r²SCAN+rVV10 predicts that the rubidium yttrium niobium sulfide Rb3Y3NbS8 (space group R-3m, #166) has an energy offset ΔE to the next same-spin valence band of 1.44 eV.

r²SCAN+rVV10 gives La2MnSnSe5 (space group Cmc21) an energy offset ΔE to the next same-spin valence band of 0.16 eV.

r²SCAN gives the copper zirconium titanium oxide CuZrTiO5 (space group P2_12_12_1, #19) an energy offset ΔE to the next same-spin valence band of 0.00 eV.

r²SCAN+U gives RbLiCoO3 (space group Cmcm) an energy offset ΔE to the next same-spin valence band of 0.27 eV.

r²SCAN+U gives VLiSi2O6 (space group C2/c, #15) an energy offset ΔE to the next same-spin valence band of 0.01 eV.

r²SCAN gives Rb2MnH6 (space group Fm-3m) an energy offset ΔE to the next same-spin valence band of 0.00 eV.

r²SCAN+rVV10 gives the thallium scandium uranium sulfide Tl2Sc2US6 (space group C2/m, #12) an energy offset ΔE to the next same-spin valence band of 0.01 eV.

r²SCAN gives the potassium lithium neptunium oxide K3LiNp2O6 (space group C2/m, #12) an energy offset ΔE to the next same-spin valence band of 0.00 eV.

r²SCAN+U gives the barium manganese titanium oxide Ba3MnTi2O9 (space group P6_3mc, #186) an energy offset ΔE to the next same-spin valence band of 0.00 eV.

r²SCAN gives CrRb2Te3O12 (space group R-3m, #166) an energy offset ΔE to the next same-spin valence band of 0.22 eV.

r²SCAN predicts that MgIrTaO6 (space group P42nm) has an energy offset ΔE to the next same-spin valence band of 0.00 eV.

r²SCAN+U gives the barium dysprosium cobalt oxide BaDyCo4O7 (space group Cmc2_1, #36) an energy offset ΔE to the next same-spin valence band of 0.00 eV.

r²SCAN+U predicts that the cerium manganese oxide Ce4Mn4O11 (space group Pm, #6) has an energy offset ΔE to the next same-spin valence band of 0.13 eV and an energy separation between the spin-up and spin-down valence-band maxima of 0.63 eV.

r²SCAN gives the cobalt gallium aluminum sulfide CoGaAlS4 (space group P4_122, #91) an energy offset ΔE to the next same-spin valence band of 0.00 eV.

r²SCAN+rVV10 gives the rubidium thallium silver chloride RbTlAgCl6 (space group C2, #5) an energy offset ΔE to the next same-spin valence band of 0.31 eV.

r²SCAN+U+rVV10 gives the cesium silver chromium chloride CsAgCrCl6 (space group C2, #5) an energy offset ΔE to the next same-spin valence band of 0.00 eV.

r²SCAN gives NpLaLi2O2Se2 (space group P4mm, #99) an energy offset ΔE to the next same-spin valence band of 0.00 eV.

r²SCAN gives CeCrN2H (space group P4/mmm) an energy offset ΔE to the next same-spin valence band of 0.51 eV.

r²SCAN+rVV10 predicts that the rubidium yttrium manganese telluride RbYMnTe3 (space group Cmcm, #63) has an energy offset ΔE to the next same-spin valence band of 0.00 eV.

r²SCAN+U predicts that MnNa4TeO6 (space group C2, #5) has an energy offset ΔE to the next same-spin valence band of 0.00 eV.

r²SCAN+U predicts that FeSnWO6 (space group C2/c) has an energy offset ΔE to the next same-spin valence band of 0.00 eV.

r²SCAN+U gives the barium iron fluoride BaFeF6 (space group I4/mmm, #139) an energy offset ΔE to the next same-spin valence band of 1.28 eV and an energy separation between the spin-up and spin-down valence-band maxima of 1.11 eV.

r²SCAN+U gives NaNiSO4F (space group C2/c, #15) an energy offset ΔE to the next same-spin valence band of 0.00 eV.

r²SCAN+rVV10 gives the potassium cerium thorium selenide K3Ce3ThSe8 (space group R-3m, #166) an energy offset ΔE to the next same-spin valence band of 0.00 eV and an energy separation between the spin-up and spin-down valence-band maxima of 0.03 eV.